Ba2Th3CSb3 in P63/mcm, (11-22) surface by r2SCAN => E_vac − EF 2.63 eV
(1 0 2) tetragonal ScNiGa5 surface in No. 123, no spin by r2SCAN => E_vac − EF 4.28 eV
Na2Sc5S6 in R-3m, (0001) surface by r2SCAN+rVV10 => E_vac − EF 3.31 eV
(0 1 0) orthorhombic nickel trialuminide surface in No. 63, no spin by r2SCAN => E_vac − EF 4.39 eV
(2 1 0) tetragonal ScNi4As2 surface in No. 136, no spin by r2SCAN => E_vac − EF 3.99 eV
(1 0 3) orthorhombic Y2HfN3 surface in No. 71 by r2SCAN => E_vac − EF 1.57 eV
(3 1 -1) monoclinic Zr3TiC4 surface in No. 12 by r2SCAN => E_vac − EF 4.12 eV
Sc2InN in P63/mmc, (10-12) surface by r2SCAN => E_vac − EF 3.22 eV
(1 0 0) tetragonal LiRh4InGa4 surface in No. 83 by r2SCAN+rVV10 => E_vac − EF 4.49 eV
(10-11) hexagonal RuIr2B2 surface in No. 194 by r2SCAN => E_vac − EF 5.15 eV
(0001) trigonal CsHf2P3 surface in No. 164 by r2SCAN+rVV10 => E_vac − EF 1.50 eV
(0 0 1) tetragonal MgCuGe surface in No. 129 by r2SCAN => E_vac − EF 4.06 eV
(0001) rhombohedral LiTlZr2S4 surface in No. 166 by r2SCAN => E_vac − EF 2.58 eV
(0 1 0) orthorhombic CsZr4Si4Te4 surface in No. 65 by r2SCAN => E_vac − EF 0.96 eV
(0001) hexagonal Au2In3 surface in No. 194 by r2SCAN => E_vac − EF 3.76 eV
(1 1 0) tetragonal LaOs4B4 surface in No. 86 by r2SCAN => E_vac − EF 2.97 eV